First-principles data

Formula & Space group & Functional & Remark & ΔH$_{mix}$ relative to BiSbO$_3$ (Pna21) and InSbO$_3$ (Pna21) [meV/atom] \\
\hline
BiInSb$_2$O$_6$ & Pc & SevenNet-l3i5 (machine-learned potential) & doubtful: the cell and its end members may not have kept one structure & 15.44 \\
BiIn$_3$Sb$_4$O$_{12}$ & P1 & r2SCAN+D4 & doubtful: it includes the strain energy of another functional's geometry & 17.58 \\